DFT results

Task: estimate the RPBE on rescaled rev-vdW-DF2 geometries result for a layer of atomic O on the ferromagnetic Co(0001) surface (4.2 O/nm²) (remark: the same calculation in rev-vdW-DF2 missed its lab check on pure metals).
Answer: average adsorption energy per O atom relative to H2O(g) − H2(g), negative if exothermic 0.07 eV